Calculated properties

Compound; System; Functional; Remark; Result
a-In-Zn-O (cation ratio In:Zn = 1:1); "O atom (bonded to 4 In; 3.89 Å from the defect) at interstitial H (charge +1; as a hydroxyl; nearest metals Zn at 2.4 Å, Zn at 2.6 Å, In at 2.6 Å, In at 2.8 Å and In at 3.0 Å)"; LAK on r2SCAN geometries; "such values missed their lab check; a learned potential made the glass"; ¹⁷O quadrupole coupling constant (C_Q) 3.01 MHz
one F atom replacing one O atom in amorphous Ga-Zn oxide (Ga:Zn atomic ratio 2:1); O site, pre-defect bonds 1.85/2.03 Å to Ga and 2.12/2.15 Å to Zn, E_F = E_C, vs. ½F2 and ½O2; DD-PBE0; "a learned potential made the glass; not checked against measurements; one site in one model"; defect formation energy, q = +1 0.05 eV
Ni-doped polar orthorhombic Hf0.5Zr0.5O2 (Pca2₁) with Ni on 9.38% of cation sites and charge-compensating vacancies on 4.69% of O sites; unstressed, disorder represented by a single Zr15Hf14Ni3O61 quasirandom cell; r2SCAN+rVV10; -; "mean atomic charge of Ni from Bader analysis 1.30 e; mean atomic charge of Hf from Bader analysis 2.71 e; mean atomic charge of Zr from Bader analysis 2.69 e; mean atomic charge of O from Bader analysis -1.35 e"
zinc blende GaN with Ca on 12.5% of the cation sites and Hf on 12.5% of the cation sites; stress-free, one quasi-random Ga36Ca6Hf6N48 cell; HSE06 on r2SCAN+rVV10 geometries; not checked against measurements; energy relative to the wurtzite phase 41.8 meV per formula unit
H transfer from N2H4* to hfac* to form Hhfac* and NH2NH* on the Cu(111) surface; Hhfac: hexafluoroacetylacetone (enol), hfac: hexafluoroacetylacetonate; harmonic transition-state theory on r2SCAN+rVV10//rev-vdW-DF2; "the same calculation in rev-vdW-DF2 missed its lab check on barriers; a lower minimum lies just before the saddle"; "log10 of the forward rate constant in site⁻¹ s⁻¹ at 200 °C and unit coverages 6.1; log10 of the forward rate constant in site⁻¹ s⁻¹ at 300 °C and unit coverages 7.0; log10 of the forward rate constant in site⁻¹ s⁻¹ at 400 °C and unit coverages 7.6"
amorphous InGaZnO4 (cooled at 270 K/ps); "Zn atom (bonded to 3 O; 2.67 Å from the defect) at interstitial H (charge -1; as a hydroxyl; nearest metals Ga at 2.6 Å, Zn at 2.6 Å, Ga at 2.7 Å, Zn at 2.7 Å and In at 3.0 Å)"; r2SCAN; "not checked against measurements; a learned potential made the glass; it may ionize in a larger cell; metals trap two of the electrons, and in HSE06 such forms are almost never as stable as charge +1; includes a lasting rearrangement of the glass; without the cell's charged background, about 0.2 eV higher per unit of positive charge; with the core hole its sign may differ"; "initial-state Zn 1s core-level binding energy shift relative to the Zn average in the defect-free film 0.47 eV; initial-state Zn 1s core-level binding energy shift relative to the same atom in the defect-free structure 0.27 eV"
clean Si0.5Ge0.5(001)-(2×1) at the in-plane lattice constant of Si (−2.0% strain); "reaction SiH3CH3(g) → SiH2CH3* + H* (dissociative adsorption; SiH2CH3 goes to the Si atom and H to the Ge atom) at the two atoms of one dimer (bare Si and bare Ge), in-plane supercell area 2.36 nm²"; transition-state theory on r2SCAN+rVV10; "this method missed its lab check on barriers; one random arrangement of the alloy"; "log₁₀ of the first-order rate constant for reaction from the adsorbed state, in s⁻¹, at 800 °C 9.9; log₁₀ of the first-order rate constant for reaction from the adsorbed state, in s⁻¹, at 1000 °C 10.2"
TiO2:Ga,Li (rutile, 1 Ga_Ti + 1 Li_i in 8 f.u.); lowest-energy configuration found, relaxed to zero stress, space group P-1; r2SCAN+rVV10; not checked against measurements; "average Ti bond length 1.948 Å; shortest bond distance involving titanium 1.827 Å; ECN of Ti 5.7; maximum displacement of titanium atoms from their ideal sites 0.26 Å; average Ga bond length 1.990 Å; shortest bond distance involving gallium 1.941 Å"
reaction SiHI* → SiI* + H* on Si-terminated ZrSi2(021) (axes c < a < b); -; harmonic transition-state theory on rev-vdW-DF2; this method missed its lab check on barriers; "log10 of the rate constant of the forward reaction in s⁻¹ at 200 °C 10.7; log10 of the rate constant of the forward reaction in s⁻¹ at 300 °C 11.1; log10 of the rate constant of the forward reaction in s⁻¹ at 400 °C 11.4; base-10 logarithm of the per-site reverse rate constant in s⁻¹ at 300 °C and unit coverages 5.6"
elementary step TiI* → Ti* + I* on the Si-terminated (111) surface of C54-TiSi2; -; rev-vdW-DF2; this method puts whole depositions too far uphill; energy change of the surface reaction, each species adsorbed on its own 0.85 eV
the gas-phase dissociative electron attachment e⁻ + GeHI2 → GeHI⁻ + I; -; PBE0-D3(BJ)//ωB97X-D3(BJ); not checked against measurements; thermodynamic threshold (T = 0 K) 0.01 eV
wurtzite-structure ZnO containing 4.17 at.% sodium and 4.17 at.% yttrium relative to total cations; stress-free, Zn44Na2Y2O48 SQS supercell, one configuration, monodomain; HSE06; not checked against measurements; "piezoelectric constant e33 1.39 C/m²; piezoelectric constant e31 -0.59 C/m²; piezoelectric constant e15 -0.42 C/m²; e31,f -1.35 C/m²"
process e⁻ + CH2=CHCN → CH2CCN⁻ + H (DEA, gas phase); parent molecule: acrylonitrile; B2GP-PLYP-D3(BJ)//ωB97X-D3(BJ); not checked against measurements; thermodynamic threshold (T = 0 K) 2.51 eV
(0001) surface of β-Si3N4 terminated by NH2 (6.0 nm⁻²) and NH (6.0 nm⁻²); "etch step (*N)2ZrF2 + HCl(g) → (*N)ZrClF2 + *NH (HCl breaking the Zr-N back bond; once the site has reacted with 1 HF; Zr in place of the reacting Si atom; the site also has a dative bond to *NH; the site also has a dative bond to *NH2), A_cell = 1.50 nm²"; r2SCAN+rVV10; -; calculated electronic gap of the starting thin slab model, counting surface states 3.81 eV
polar orthorhombic (Pca21) ZrO2 with La on 6.25% of the cation sites and Mo on 3.12% of the cation sites; unstressed, disorder represented by a single Zr29La2MoO64 quasirandom cell; r2SCAN; -; "direction-averaged clamped-strain static permittivity 28.9; clamped static relative permittivity along a (long axis) 23.5; low-frequency dielectric constant along [010], clamped cell 31.3; static dielectric constant along the polar c axis at fixed strain 31.8"
bridged organosilica glass (SiCOH) with 25% CH2 and 75% O bridges (simulated as Si32C16O48H32); reaction Si-C + H2O → Si-OH + H-C of one molecule with one Si-C bond, one representative site, d(Si–C) = 1.87 Å, attacked Si bound to 2 O + 2 C, leaving C to 2 H + 2 Si, ∠Si–C–X = 108°, 108°, 120°; r2SCAN on r2SCAN+rVV10 geometries; "the same calculation in r2SCAN+rVV10 missed its lab check on reaction energies; the glass is a bond-switching model"; product-state energy with the free molecule plus empty glass as the zero of energy (negative = more stable) -0.13 eV